DFT results

formula  system  method  remark  shift in bulk-based ionization potential from the bare-slab value (averaged over both surfaces) [eV]
a free-standing (001) film of 6 cation layers cut from tetragonal (P42/nmc) ZrO2  indexed on a 3.6 × 3.6 × 5.2 Å cell, with 2 HF taken up on each face per 26 Å² cell  one-shot HSE06 on r2SCAN+rVV10 orbitals and geometries  not checked against measurements; it may have no barrier to the lower form; sensitive to the arrangement of H; only metastable  -0.05